formula & symmetry & system & method & remark & result \\
\hline
hexagonal Cu$_{3}$S$_{2}$Se & #187 & uniaxially strained by -2.4% along [0001] & SevenNet-l3i5 (machine-learned potential) & - & energy relative to the unstrained structure 4.246 meV atom⁻¹; longitudinal stress in uniaxial tension (+) or compression (−) -3.150 GPa \\
calcite-type aluminum orthoborate & #167 & under biaxial strain of +1.5% in the (0001) plane & vdW-DF-C09 & - & energy relative to the unstrained structure 6.719 meV atom⁻¹; mean in-plane stress σ$_{∥}$ (positive = tensile) 8.327 GPa \\
trigonal SiGe & #156 & +1.6% biaxial strain in (0001), no Poisson relaxation & DFT (PBE) & - & energy relative to the unstrained structure 6.588 meV atom⁻¹; mean in-plane stress σ$_{∥}$ (positive = tensile) 2.907 GPa \\
GeSiO4 & Cmmm & +4.5% shear strain between [001] and [010] & rigid-ion Morse (force field) & - & energy relative to the unstrained structure 5.120 meV atom⁻¹; shearing stress (τ) 4.226 GPa \\
rhombohedral Sb$_{2}$Se$_{2}$Te & #166 & under biaxial strain of -1% in the (0001) plane & DFT-LDA & - & energy relative to the unstrained structure 1.533 meV atom⁻¹; mean in-plane stress σ$_{∥}$ (positive = tensile) -0.919 GPa \\
tetragonal lead tin ruthenium oxide Pb$_{3}$SnRu$_{2}$O$_{9}$ & #123 & under biaxial strain of +1.5% in the (001) plane & PET-OMat-S (machine-learned potential) & - & energy relative to the unstrained structure 4.172 meV atom⁻¹; mean in-plane stress σ$_{∥}$ (positive = tensile) 3.278 GPa \\
tetragonal TiGeO$_{4}$ & #113 & -2.25% biaxial strain in (001), no Poisson relaxation & r2SCAN meta-GGA & - & energy relative to the unstrained structure 18.34 meV atom⁻¹; mean in-plane stress σ$_{∥}$ (positive = tensile) -13.24 GPa \\
cubic SiGe$_{7}$ & #215 & under biaxial strain of -1% in the (110) plane & r2SCAN meta-GGA & - & energy relative to the unstrained structure 2.408 meV atom⁻¹; mean in-plane stress σ$_{∥}$ (positive = tensile) -1.841 GPa \\
tetragonal magnesium zinc telluride MgZn$_{3}$Te$_{4}$ & #121 & uniaxially strained by +0.8% along [110] & PET-MAD-S 1.6 (machine-learned potential) & - & energy relative to the unstrained structure 0.335 meV atom⁻¹; longitudinal stress in uniaxial tension (+) or compression (−) 0.440 GPa \\
tetragonal Zr$_{3}$GeO$_{8}$ & #121 & under biaxial strain of +2.4% in the (001) plane & DFT (PBEsol) & doubtful & energy relative to the unstrained structure 17.99 meV atom⁻¹ \\
rhombohedral magnesium cadmium tin oxide MgCdSn$_{2}$O$_{6}$ & #146 & uniaxially strained by +4.5% along [0001] & PET-OMAD-S+D3(BJ) (machine-learned potential) & - & energy relative to the unstrained structure 10.98 meV atom⁻¹; longitudinal stress in uniaxial tension (+) or compression (−) 6.406 GPa \\
GeSi5N8 & Pm & -1.2% biaxial strain in the (010) plane & PET-OMat-S+D3(BJ) (machine-learned potential) & - & energy relative to the unstrained structure 4.824 meV atom⁻¹; mean in-plane stress σ$_{∥}$ (positive = tensile) -6.158 GPa \\
wurtzite indium phosphide & - & uniaxially strained by +2% along [0001] & Vashishta (force field) & - & energy relative to the unstrained structure 3.441 meV atom⁻¹; longitudinal stress in uniaxial tension (+) or compression (−) 2.169 GPa \\
cubic Nb-Co-Pb compound NbCoPb & #216 & +4.5% biaxial strain in (110), no Poisson relaxation & PET-OMAD-S (machine-learned potential) & - & energy relative to the unstrained structure 66.81 meV atom⁻¹; mean in-plane stress σ$_{∥}$ (positive = tensile) 12.08 GPa \\
monoclinic Pb$_{5}$Se$_{2}$Te$_{3}$ & #12 & under biaxial strain of -1% in the (001) plane & MACE-MPA-0 (machine-learned potential) & - & energy relative to the unstrained structure 1.634 meV atom⁻¹; mean in-plane stress σ$_{∥}$ (positive = tensile) -0.793 GPa \\
orthorhombic Ti$_{5}$CN$_{4}$ & #71 & -2.4% strain along the [001] axis, no transverse cell relaxation & CHGNet 0.3.0 (machine-learned potential) & - & energy relative to the unstrained structure 6.628 meV atom⁻¹; longitudinal stress in uniaxial tension (+) or compression (−) -9.342 GPa \\
trigonal LiSbTe$_{2}$ & #164 & -3% strain along the [0001] axis, no transverse cell relaxation & vdW-DF-cx & - & energy relative to the unstrained structure 4.821 meV atom⁻¹; longitudinal stress in uniaxial tension (+) or compression (−) -1.880 GPa \\
rhombohedral CdZn$_{3}$S$_{3}$Se & #160 & under biaxial strain of +1% in the (0001) plane & Stillinger-Weber (force field) & - & energy relative to the unstrained structure 1.932 meV atom⁻¹; mean in-plane stress σ$_{∥}$ (positive = tensile) 1.376 GPa \\
trigonal Al-Cu compound Al$_{2}$Cu & #164 & under biaxial strain of -1% in the (0001) plane & PET-OMat-S (machine-learned potential) & - & energy relative to the unstrained structure 1.508 meV atom⁻¹; mean in-plane stress σ$_{∥}$ (positive = tensile) -1.653 GPa \\
orthorhombic Mn-Ni-Sn compound Mn$_{3}$Ni$_{3}$Sn$_{2}$ & #38 & under biaxial strain of +2.4% in the (001) plane & SevenNet-l3i5 (machine-learned potential) & - & energy relative to the unstrained structure 8.243 meV atom⁻¹; mean in-plane stress σ$_{∥}$ (positive = tensile) 3.974 GPa \\
monoclinic indium gallium nitride InGaN$_{2}$ & #8 & under biaxial strain of -1.5% in the (010) plane & GFN1-xTB (tight binding) & - & energy relative to the unstrained structure 3.427 meV atom⁻¹; mean in-plane stress σ$_{∥}$ (positive = tensile) -2.470 GPa \\
MnFe2Co & C2/m & -2.4% uniaxial strain along [100] & SevenNet-0 (machine-learned potential) & doubtful: it relaxed to a cell whose proportions differ from the given one's by over 8% & energy relative to the unstrained structure 5.515 meV atom⁻¹; longitudinal stress in uniaxial tension (+) or compression (−) -5.965 GPa \\
α-zirconium & #194 & under biaxial strain of -3.6% in the (0001) plane & ADP (force field) & - & energy relative to the unstrained structure 39.72 meV atom⁻¹; mean in-plane stress σ$_{∥}$ (positive = tensile) -7.596 GPa \\
h-BN & P63/mmc & +1% biaxial strain in the (0001) plane & rev-vdW-DF2 & - & energy relative to the unstrained structure 5.696 meV atom⁻¹; mean in-plane stress σ$_{∥}$ (positive = tensile) 10.29 GPa \\
tetragonal hafnium zirconium nitride HfZr$_{3}$N$_{4}$ & #123 & under biaxial strain of +1.2% in the (001) plane & RPBE & doubtful: it includes the strain energy of another functional's geometry & energy relative to the unstrained structure -0.940 meV atom⁻¹ \\
trigonal TiMoCN & #156 & under biaxial strain of -2.4% in the (10$\bar{1}$0) plane & DFT (PBEsol) & - & energy relative to the unstrained structure 27.18 meV atom⁻¹; mean in-plane stress σ$_{∥}$ (positive = tensile) -18.49 GPa \\
rhombohedral indium gallium aluminum oxide In$_{2}$GaAlO$_{6}$ & #146 & uniaxially strained by -3% along [11$\bar{2}$0] & MACE-MPA-0+D3(BJ) (machine-learned potential) & - & energy relative to the unstrained structure 7.355 meV atom⁻¹; longitudinal stress in uniaxial tension (+) or compression (−) -7.112 GPa \\
monoclinic scandium indium nitride ScInN$_{2}$ & #12 & [100], [010] shear strain component = +2.25% & PET-MAD-S 1.6 (machine-learned potential) & - & energy relative to the unstrained structure 1.795 meV atom⁻¹; shearing stress (τ) 2.206 GPa \\
Pt4GeSi3 & Cmc21 & +1% biaxial strain in the (001) plane, other dimensions held & PET-OMAD-S (machine-learned potential) & - & energy relative to the unstrained structure 3.589 meV atom⁻¹; mean in-plane stress σ$_{∥}$ (positive = tensile) 3.668 GPa \\
trigonal GeSi$_{5}$ & #156 & under biaxial strain of +2.25% in the (0001) plane & GFN1-xTB (tight binding) & - & energy relative to the unstrained structure 11.59 meV atom⁻¹; mean in-plane stress σ$_{∥}$ (positive = tensile) 3.536 GPa \\
rhombohedral indium aluminum oxide In$_{3}$AlO$_{6}$ & #146 & under biaxial strain of -1.2% in the (0001) plane & MACE-MPA-0 (machine-learned potential) & - & energy relative to the unstrained structure 3.799 meV atom⁻¹; mean in-plane stress σ$_{∥}$ (positive = tensile) -4.316 GPa \\
hexagonal lead telluride & #194 & -4.5% biaxial strain in (0001), no Poisson relaxation & GFN1-xTB (tight binding) & - & energy relative to the unstrained structure 76.42 meV atom⁻¹; mean in-plane stress σ$_{∥}$ (positive = tensile) -9.813 GPa \\